DFT results

With hybrid DFT (HSE06), we obtain for orthorhombic As₂NaNiRb [Cmcm] a calculated band gap of 1.42 eV.
Calculations on AcAlIrO6 [P312] with hybrid DFT (HSE06) yield a calculated band gap of 1.92 eV.
Calculations on monoclinic AgCl₆CsFe [C2] with hybrid DFT (HSE06) yield a calculated band gap of 1.56 eV.
Calculations on hexagonal Pd₅Sc₃Zn [P6₃/mcm] with DFT (r2SCAN) yield a calculated band gap of 0.00 eV.
Calculations on monoclinic ordered Cs₁.₅K₀.₅CdPb [Pm] with hybrid DFT (HSE06) yield a calculated band gap of 0.58 eV.
Calculations on tetragonal BCo₂GeY [I4mm] with DFT (r2SCAN) yield a calculated band gap of 0.00 eV.
With hybrid DFT (HSE06), we obtain for AgBi5Se8 [F-43m] a calculated band gap of 1.61 eV.
Calculations on tetragonal AlFO₄Sr₃ [I4/mcm] with hybrid DFT (HSE06) yield a calculated band gap of 5.92 eV.
With hybrid DFT (HSE06), we obtain for PbFeNpO6 [P-31c] a calculated band gap of 2.00 eV.
With hybrid DFT (HSE06), we obtain for monoclinic F₅PbYb [C2/c] a calculated band gap of 5.29 eV.
Calculations on Hg2SnCl2 [R-3m] with hybrid DFT (HSE06) yield a calculated band gap of 1.50 eV.
Calculations on CuSbTe2 [Pnma] with hybrid DFT (HSE06) yield a calculated band gap of 0.76 eV.
Calculations on triclinic C₂H₄N₆O₄ [P1̄] with hybrid DFT (HSE06) yield a calculated band gap of 3.86 eV.
Calculations on triclinic C₈H₁₄O₈ [P1̄] with hybrid DFT (HSE06) yield a calculated band gap of 6.83 eV.
With hybrid DFT (HSE06), we obtain for monoclinic S₄V₃ [C2/m] a calculated band gap of 0.34 eV.
Calculations on CsRb2Bi2Br9 [P-3m1] with hybrid DFT (HSE06) yield a calculated band gap of 3.10 eV.